Si dangling bond (backed by three C) with N in place of the Si near the interface of SiO2 on the polar faces of 4H-SiC (model 3), 0.7 Å inside 4H-SiC from interface 1, SiO2/4H-SiC on the (0001) Si face
functional: DFT-HSE06
remark: one site in one model; shallow levels aren't counted
stable charge with the Fermi level at the VBM of 4H-SiC: 1 e
stable charge with the Fermi level at the CBM of 4H-SiC: 0.00 e